First-principles data

Calculations on CuAsSe (space group Pbcn, #60) (300 K) with r2SCAN yield a phonon thermal conductivity along the a axis of 3.7 W/(m K), a phonon thermal conductivity along b of 3.7 W/(m K) and a lattice thermal conductivity along [001] of 3.8 W/(m K).

With r²SCAN+rVV10, we obtain for Mg$_3$Al$_2$Se$_6$ (space group R3, #146) (300 K) a phonon thermal conductivity along the a axis of 4.3 W/(m K), a phonon thermal conductivity along b of 4.3 W/(m K) and a lattice thermal conductivity along [001] of 4.7 W/(m K).

Calculations on orthorhombic BaSnSi2O6 (space group Cmcm) (at 600 K) with r2SCAN yield a lattice thermal conductivity of 2.0 W/(m K), a lattice contribution to thermal conductivity in the isotopically pure limit of 2.0 W/(m K), a lattice thermal conductivity κ$_L$ for 100 nm grains of 1.8 W/(m K), a phonon thermal diffusivity of 0.84 mm²/s, an isochoric volumetric heat capacity of 2.43 MJ/(m³ K) and an anharmonic phonon line width in % of frequency (heat-capacity-weighted average) of 6.6.

Calculations on BaNiCr$_2$O$_8$ (space group R$\bar{3}$, #148) (300 K) with r²SCAN+U yield a lattice thermal conductivity of 2.7 W/(m K), a lattice contribution to thermal conductivity in the isotopically pure limit of 2.7 W/(m K), a lattice thermal conductivity κ$_L$ for 100 nm grains of 2.1 W/(m K), a phonon thermal diffusivity of 1.2 mm²/s, an isochoric volumetric heat capacity of 2.30 MJ/(m³ K) and an anharmonic phonon line width in % of frequency (heat-capacity-weighted average) of 2.2.

With r²SCAN+rVV10, we obtain for Sr$_3$AlP$_3$ (space group Pnma, #62) (300 K) a lattice thermal conductivity of 2.7 W/(m K), a lattice contribution to thermal conductivity in the isotopically pure limit of 2.7 W/(m K), a lattice thermal conductivity κ$_L$ for 100 nm grains of 1.9 W/(m K), a phonon thermal diffusivity of 1.8 mm²/s, an isochoric volumetric heat capacity of 1.47 MJ/(m³ K) and an anharmonic phonon line width in % of frequency (heat-capacity-weighted average) of 1.6.

Calculations on CaY$_2$ZrO$_6$ (space group R3, #146) (300 K) with r2SCAN yield a phonon thermal conductivity along the a axis of 9.6 W/(m K), a phonon thermal conductivity along b of 9.6 W/(m K) and a lattice thermal conductivity along [001] of 8.7 W/(m K).

Calculations on Sr2Ga2S5 (space group Pbca) (at 600 K) with r2SCAN yield a lattice thermal conductivity of 0.91 W/(m K), a lattice contribution to thermal conductivity in the isotopically pure limit of 0.92 W/(m K), a lattice thermal conductivity κ$_L$ for 100 nm grains of 0.76 W/(m K), a phonon thermal diffusivity of 0.53 mm²/s, an isochoric volumetric heat capacity of 1.71 MJ/(m³ K) and an anharmonic phonon line width in % of frequency (heat-capacity-weighted average) of 4.8.

Calculations on RbNa2Au3As2 (space group R-3m) (at 300 K) with r²SCAN+rVV10 yield a phonon thermal conductivity along the a axis of 0.64 W/(m K), a phonon thermal conductivity along b of 0.64 W/(m K) and a lattice thermal conductivity along [001] of 0.59 W/(m K).